the Σ57 (774)[1-10] symmetric tilt grain boundary in bcc Nb was studied in RPBE (remark: the same calculation in r2SCAN missed its lab check), where its GB energy equals 1.192 J/m^2. Tetraisopropoxohafnium adsorbed on a full inhibitor layer of (dimethylamino)trimethylsilane (bound by SiMe3(NMe2) + H* → SiC3H9* + C2H7N; 2.8 per nm²), less one molecule per cell, on amorphous SiO2 surface bearing 4.1 OH groups per nm² (lateral cell area 1.45 nm², under 10 Pa of gas) was studied in transition-state theory on rev-vdW-DF2//r2SCAN+rVV10 (remark: not checked against measurements; crowded by its periodic images; one patch of a glass that a learned potential made; the slab has a lower form; with estimated vibrations), where its log10 of the equilibrium fractional coverage by the intact molecule at 250 °C, ignoring reactions equals -9.2. Within r2SCAN+rVV10, Al-doped tetragonal (P42/nmc) Hf0.5Zr0.5O2 with Al on 12.5% of cation sites and compensating vacancies on 3.12% of O sites (epitaxial constraint: polar phase (111), biaxial strain +2%, orientation of lowest energy for this phase, 1 SQS, Hf14Zr14Al4O62) (remark: the tetragonal cell is distorted, and is tetragonal only on average) is found to have an ECN of O of 3.0 and an average bond length of O of 2.086 Å. the gas-phase reaction [Al(NEtMe)3]2 → 2 Al(NEtMe)3 was studied in ωB97M-V//PBE0-D3(BJ) (remark: not checked against measurements), where its dissociation enthalpy at 298 K equals 214.7 kJ/mol, its ΔG_rxn at 298 K and 1 bar equals 138 kJ/mol, its ΔG_rxn at 500 K and 1 bar equals 87 kJ/mol and its ΔG_rxn at 700 K and 1 bar equals 38 kJ/mol. the reaction CHNH* → CH* + NH* on Si/Ti-terminated C54-TiSi2(131) (axes a < b < c) was studied in optB88-vdW//rev-vdW-DF2 (remark: the same calculation in rev-vdW-DF2 missed its lab check), where its forward activation barrier from the adsorbed reactant equals 1.12 eV. Within HSE06 on r2SCAN geometries, a Zn atom (bonded to 4 O at 1.96 to 2.03 Å) in low-density a-InGaZnO4 (ρ = 5.53 g/cm³) (pristine, quenched model 5) (remark: such values missed their lab check; a learned potential made the glass) is found to have a C_Q (e²qQ/h) of ⁶⁷Zn of 14.7 MHz. the dissociation of gaseous ScO(OH) into ScO and OH was studied in PBE0-D3(BJ)//ωB97X-D3(BJ) (remark: not checked against measurements), where its BDE(0 K) equals 4.59 eV. A surface Mo atom (bonded to 2 O, H and 10 Mo; 1.1 Å below the adsorbate-free surface's top heavy atom; one of 2 alike) beside reacted AsH3 (split into AsH (on Mo) and 2 × H (on Mo)) on Mo(110), with half a layer of O in threefold hollows (2×1) (coverage 0.89 per nm²) was studied in r2SCAN+rVV10 (remark: other products may be lower), where its smallest bonded Mo–O distance equals 2.04 Å, its longest Mo-O bond distance equals 2.06 Å, its Mo-H bond distance equals 2.05 Å, its shortest Mo–Mo bond length equals 2.67 Å and its longest Mo-Mo bond distance equals 3.17 Å. Within B2GP-PLYP-D3(BJ)//ωB97X-D3(BJ), TiF⁺ formation from gas-phase TiF2 (e⁻ + TiF2 → TiF⁺ + F + 2e⁻) (remark: not checked against measurements) is found to have a 0 K thermochemical threshold energy of 13.34 eV. Within r2SCAN with semicore states, an O atom (bonded to 1 In, 1 Ga and 1 Zn at 1.82 to 2.11 Å) in amorphous In-Ga-Zn oxide (In:Ga:Zn = 4:2:3) (defect-free, quenched sample 5) (remark: such values missed their lab check; a learned potential made the glass) is found to have a ¹⁷O quadrupole coupling constant (C_Q) of 6.11 MHz. The reaction O-H* + Mo(PhEt)2 → O-Mo(PhEt)(PhEt·H)* (Mo(PhEt)2 = bis(ethylbenzene)molybdenum) at a full inhibitor layer of ethanol (bound by EtOH + OH* → C2H5O* + H2O; 5.4 per nm²) on amorphous Al2O3 with 7.2 OH per nm² (1.11 nm² cell) was studied in r2SCAN+rVV10 (remark: not checked against measurements; a spectator ligand has slipped on or left its metal; from a constrained structure, not a true saddle; one patch of a glass that a learned potential made; the slab has a lower form), where its energy of the transition state with respect to the separated reactants equals 2.64 eV and its transition-state energy difference between the inhibited and uninhibited surfaces (inhibited − uninhibited, each at its best site) equals 2.37 eV. An O atom (bonded to 2 In, 1 Ga and 1 Zn; 3.82 Å from the defect) at an O vacancy holding two H (charge 0; as two H on metals; the missing O was bonded to 3 In and 1 Zn; nearest metals In at 2.1 Å, Zn at 2.3 Å, In at 2.5 Å, In at 2.6 Å and Zn at 3.4 Å) in amorphous mixed oxide of indium, gallium and zinc in the atomic proportions 1:1:2 was studied in HSE06 on r2SCAN geometries (remark: such values missed their lab check; a learned potential made the glass; includes a lasting rearrangement of the glass), where its ¹⁷O quadrupole coupling constant (C_Q) equals -3.28 MHz. an isolated system of one neutral titanium atom and one neutral tungsten atom (lowest electronic state found, head-on collision, vs. center-of-mass energy) was studied in scalar-relativistic PBE0 (remark: not checked against measurements; lacks spin-orbit coupling, which matters here), where its distance of closest approach r0 at E = 1 eV equals 1.635 Å, its distance of closest approach r0 at E = 3 eV equals 1.567 Å, its distance of closest approach r0 at E = 10 eV equals 1.435 Å, its distance of closest approach r0 at E = 30 eV equals 1.265 Å and its distance of closest approach r0 at E = 100 eV equals 1.043 Å. Within DD-r2SCAN, interstitial B in monoclinic HfO2 (space group P21/c) (net spin 0 μB at charge +3 and 1 μB at charge +2, in a metastable form at charge +2) (remark: one charge is never the lowest (negative U); such values missed their lab check) is found to have a vertical electron photoionization energy of the defect in charge state +2 of 2.30 eV. Within r2SCAN+rVV10//rev-vdW-DF2, C2H4 on Mo/N-terminated β-Mo2N(001) (remark: the same calculation in rev-vdW-DF2 missed its lab check) is found to have an adsorbate binding energy (negative = attractive) of -1.69 eV and a formation energy relative to CH4(g) and H2(g) of 0.93 eV. (Al, F)-codoped HfO2 in the antipolar Pbca structure (3.12% cation and 1.56% anion substitution, respectively) (0 GPa, Hf31AlO63F quasirandom supercell, single configuration) was studied in r2SCAN+rVV10 (remark: not checked against measurements), where its pseudocubic short-axis length equals 4.984 Å, its bpc (apc ≤ bpc ≤ cpc) equals 5.042 Å and its longest pseudocubic lattice parameter equals 5.211 Å. Within TASK, a regular Si-Si bond near the interface of nitrided SiO2 on Si(001) (1.2 Å into the Si from interface 1) (remark: one site in one model; shallow levels aren't counted) is found to have a charge state stable for all Fermi levels in the Si band gap of 0.00 e. Within r2SCAN with HSE06 band edges, a bismuth-on-carbon substitution (Bi_C) in 4H-CSi (Wyckoff 2b site with 4 Si neighbours, mean distance 1.88 Å, under the most favourable growth conditions, Δμ_Bi = 0 eV and Δμ_C = -0.59 eV relative to the elemental phases) (remark: not converged with the cell's size; the defect may not keep this charge in a larger cell; an unsure finite-size correction; not checked against measurements) is found to have a formation energy in the +3 charge state with the Fermi level at the valence band maximum of 6.43 eV. the reaction CCCHO* + O* → CCCO* + OH* on Cu(111) was studied in optB88-vdW//rev-vdW-DF2 (remark: the same calculation in rev-vdW-DF2 missed its lab check), where its reaction barrier referenced to the separately adsorbed reactants equals 0.85 eV. Within RPBE//r2SCAN+rVV10, the reaction H2O → OH* + H* (dissociative adsorption) on bare Ru(0001) (1.01 nm² cell) (remark: r2SCAN+rVV10 missed its lab check on barriers) is found to have an activation energy from the adsorbed state of 0.89 eV, an ETS − E(separated reactants) of 0.74 eV and an activation energy for the back reaction of 1.03 eV. Within ωB97M-V/SMD//B3LYP-D4, the aqueous cleavage of the Si-O bond of Si(CH(CH3)2)(OH)2-OSiH3 (a cluster model of a low-k film or a silane's monolayer) by acid hydrolysis with H3O⁺ (3 additional explicit water molecules, 1 M etchant, associative mechanism) (remark: this method missed its lab check; the change with temperature is unreliable; probably too high, as the hydronium must stay beside the bond) is found to have a free energy of activation ΔG_act (80 °C, max. rise from reactants or any prior minimum) of 106.1 kJ/mol, a per-bond log10 TST rate (rate in s⁻¹) for 1 M etchant at T = 80 °C of -2.8, a free energy of activation ΔG_act (160 °C, max. rise from reactants or any prior minimum) of 123.2 kJ/mol and a per-bond log10 TST rate (rate in s⁻¹) for 1 M etchant at T = 160 °C of -1.9. the reaction CH3C(O)CHCCH2* → CH3C(CH)O* + CH2C* on Si-terminated NiSi2(111) was studied in optB88-vdW//rev-vdW-DF2 (remark: the same calculation in rev-vdW-DF2 missed its lab check), where its forward activation barrier from the adsorbed reactant equals 1.41 eV and its ETS relative to the gas-phase reactant equals -1.41 eV. gaseous SOF2 (name: thionyl fluoride) was studied in ωB97M-V without VV10//ωB97X-D3(BJ), where its dipole moment equals 1.74 D. Within transition-state theory on optB88-vdW//r2SCAN+rVV10, the reaction N-H* + AlCl3 → N-AlCl2* + HCl on amorphous Si3N4 with surface densities of 4.3 NH2 and 4.3 NH per nm² (lateral cell area 1.16 nm², under 10 Pa of gas) (remark: r2SCAN+rVV10 missed its lab check on sticking probabilities; its edge-sharing tetrahedra may be unusually reactive; one patch of a glass that a learned potential made; the slab has a lower form) is found to have an Arrhenius activation energy of the reaction from the adsorbed state at 250 °C of 1.05 eV, a lg(k/s⁻¹) for the reaction starting from the adsorbed state, 250 °C of 2.3 and a log10 of the reactive sticking probability at 250 °C of 0.0. Within DFT-LDA, the polar Pca2₁ phase of ZrO2 with 6.25 cat.% Si (biaxially strained (-3%) (001) film, single Zr30Si2O64 SQS, coherent polarization reversal by exchange of the polar and nonpolar spacer layers) (remark: not checked against measurements) is found to have a ΔEsw (switching barrier) of 34.1 meV per formula unit, a total energy change on polarization reversal with the dopant configuration frozen of 0.0 meV per formula unit and a half the switched polarization along c of 57.5 μC/cm². Within RPBE on r2SCAN geometries, one impact of a neutral 14.3 eV Xe atom on clean (111) surface of platinum (incidence angle 45° from the surface normal, impact parameters 1.30 and 0.93 Å to two top-layer Pt atoms, slab at 0 K, at peak force on the projectile) (remark: not checked against measurements; one trajectory, not a mean) is found to have a potential energy referenced to the undisturbed surface and a distant projectile of 6.44 eV. *CH3C(CH)CH3 → *CH3C(C)CH3 + *H on the Al/Co-terminated CoAl(110) facet was studied in harmonic transition-state theory on RPBE//rev-vdW-DF2, where its log10 of the reverse rate constant in s⁻¹ at 300 °C, per site at unit coverages equals 5.2. the reaction Co(Me-amd)* → Co* + Me-amd* on Si-terminated CoSi2(111) (Me-amd: N,N'-dimethylacetamidinate) was studied in rev-vdW-DF2 (remark: this method missed its lab check; no saddle was found on the path), where its Ea along the proposed path (from the adsorbed reactant) equals 0.98 eV. Dissolved Au in CTi (space group Fm-3m) (Δμi ≤ 0 and vacancy E_f ≥ 0 as the only bounds on the rich limits, no limits from other compounds) was studied in optB86b-vdW on r2SCAN geometries (remark: not checked against measurements), where its activation energy for interstitial diffusion at equilibrium under Ti-rich conditions, referenced to the most stable site equals 7.84 eV and its activation energy for interstitial diffusion at equilibrium under C-rich conditions, referenced to the most stable site equals 6.98 eV. Within LAK ΔSCF on r2SCAN geometries, an O atom (bonded to 2 Ta at 1.86 to 1.92 Å with an angle of 154°; 4.0 Å into the amorphous Ta2O5 from the electrode's outer plane) in a stack of a-Ta2O5 between two TiN(001) contacts (5.2 extra O/nm²) (remark: atoms' shifts narrowly missed their lab check; one small model of the interface; the shift's zero is unsure by a few tenths of an eV) is found to have an O 1s XPS chemical shift referenced to the average binding energy of amorphous Ta2O5 sites 3 to 5.5 Å from the metal of -0.03 eV. The reaction O-H* + Ru(tmm)(CO)3 → O-Ru(CO)3(tmm·H)* (Ru(tmm)(CO)3 = tricarbonyl(trimethylenemethane)ruthenium) at a full inhibitor layer of trimethoxy(propyl)silane (bound by Si(nPr)(OMe)3 + H* → SiC5H13O2* + CH4O; 2.3 per nm²), less one molecule per cell, on hydroxylated monoclinic ZrO2(-111), with 4.5 bridging OH per nm² (1.33 nm² cell, gas at 10 Pa) was studied in transition-state theory on optB88-vdW//r2SCAN+rVV10 (remark: not checked against measurements; from a constrained structure, not a true saddle; the product can fall back, so it assumes a further step that takes 1 s; the true top may be higher; with estimated vibrations), where its log10 of the net rate per site in s⁻¹ at 150 °C, ignoring competing reactions equals -8.6, its log10 of the net rate per site in s⁻¹ at 250 °C, ignoring competing reactions equals -8.4 and its log10 of the net rate per site in s⁻¹ at 350 °C, ignoring competing reactions equals -9.1. Within ωB97M-V//ωB97X-D3(BJ), the vapor-phase exchange reaction of Si(CH3)3(N(CH3)2) with Si2H6 producing SiH(CH3)2(N(CH3)2) and CH3SiH2SiH3 (remark: not checked against measurements) is found to have a H(products) − H(reactants) at 298 K of 8.7 kJ/mol, a molar Gibbs energy change on reaction at 100 °C and a pressure of 1 bar of 0.4 kJ/mol, a molar Gibbs energy change on reaction at 200 °C and a pressure of 1 bar of -1.6 kJ/mol, a molar Gibbs energy change on reaction at 300 °C and a pressure of 1 bar of -3.5 kJ/mol and a molar Gibbs energy change on reaction at 400 °C and a pressure of 1 bar of -5.4 kJ/mol.